Task: estimate the LDA result for the CdSb2(0001) surface (P-3m1) (film 5.5 angstroms in thickness).
Answer: vacuum work function 4.10 eV

Q: What does r²SCAN+rVV10 give for the BaNiSi(001) surface (Cmce) (film 15.0 angstroms in thickness)?
A: The vacuum work function is 3.89 eV.

Task: estimate the HISS result for the (11-20) surface of Au2SnBi (P-6m2) (8.9 Å film).
Answer: vacuum work function 4.51 eV

Task: estimate the PBEsol result for a film with its surfaces parallel to the (110) planes of Hf2Au3 (roughly 7 Å in thickness, outermost Au sites occupied by Ag).
Answer: vacuum work function 4.41 eV

Task: estimate the optB86b-vdW result for the Ti2V2Mn(110) surface (I4/mmm) (film 8.5 angstroms in thickness).
Answer: vacuum work function 4.76 eV

Task: estimate the optB88-vdW result for a film with its surfaces parallel to the (100) planes of Rh2CoSe6 (slab thickness of about 9 Å, surface indexed in the ordered cell).
Answer: vacuum work function 5.08 eV

Q: What does HSE06 give for the PdAu4Ag4(110) surface (I4/mmm) (film 12.2 angstroms in thickness)?
A: The vacuum work function is 4.49 eV.

Q: What does HSE06 give for the PtNiCu2Al6(010) surface (Cm) (film 6.2 angstroms in thickness)?
A: The vacuum work function is 4.72 eV.

Task: estimate the r²SCAN result for the CuTiGe(100) surface (I4/mmm) (film 10.8 angstroms in thickness).
Answer: vacuum work function 4.44 eV

Q: What does PBEsol give for the (110) surface of NbNi (P4/mmm) (9.6 Å film)?
A: The vacuum work function is 4.15 eV.

Task: estimate the r²SCAN result for the (100) surface of Au2Zn2In (P4/mbm) (11.7 Å film).
Answer: vacuum work function 4.51 eV

Task: estimate the PBEsol result for a film with its surfaces parallel to the (110) planes of MgZrZn2 (roughly 12 Å in thickness, outermost Mg sites occupied by Ag).
Answer: vacuum work function 4.40 eV

Q: What does SG4 give for the YAuO2(10-10) surface (R-3m) (film 10.2 angstroms in thickness)?
A: The vacuum work function is 4.38 eV.

Q: What does HISS give for the Ti4Co(100) surface (I4/m) (film 7.0 angstroms in thickness)?
A: The vacuum work function is 3.72 eV.

Q: What does r²SCAN+rVV10 give for the TiNb3C2As2(11-20) surface (P3m1) (film 4.9 angstroms in thickness)?
A: The vacuum work function is 4.20 eV.

Task: estimate the r²SCAN result for the (11-20) surface of PdCu2Sn2 (P-6m2) (4.4 Å film).
Answer: vacuum work function 4.63 eV